First-principles data

crystal  symmetry  system  method  remark  result  measured
Cu2SrO2  Immm  neutral missing copper atom, μ_Cu at the Cu-rich limit  r²SCAN  -  E_f 1.2 eV  -
Mg2InNbN4  I-42m  (110) surface  r2SCAN+rVV10  -  surface energy per unit area 2.2 J m⁻²  -
Mo6YLiS8  P-1  -  HSE  -  computed min. direct gap 1.56 eV; computed band gap including spin-orbit coupling 1.34 eV  -
lead(II) sulfide  P4/ncc  -  r2SCAN+rVV10  -  shear modulus μ 16 GPa; Young modulus 44 GPa  PbS (Fm-3m): shear modulus 34.3 GPa (isotropic-solid value), Young's modulus 70.2 GPa (300 K, ultrasonic pulse-echo)
Al3AuP2Te2  P-4m2  -  r2SCAN+rVV10  -  ΔHf -0.5 eV atom⁻¹  -
CdCaTeO5  C2  -  r²SCAN  -  magnetic moment 0.0 Bohr magnetons per atom  -
inverse trirutile WCr2O6  -  (001)-oriented surface  r²SCAN  -  surface energy per unit area 1.6 J m⁻²  -
SnZnCuLiS4  I-4  (112)-oriented surface  r2SCAN+rVV10  may be polar  surface energy per unit area 0.8 J m⁻²  -
TaHfC2  R-3m  (10-14)-oriented surface  RPBE  -  DFT-RPBE adsorption energy E_ads of N 0.44 eV  -
B3As2P  Cc  -  HSE06+D3  -  ΔHf -0.3 eV atom⁻¹  -
VRu3  C2/m  -  r²SCAN  -  magnetic moment 0.0 Bohr magnetons per atom  -
ZrThO4  P21  (11-1)-oriented surface  r²SCAN  may be polar  surface energy per unit area 1.3 J m⁻²  -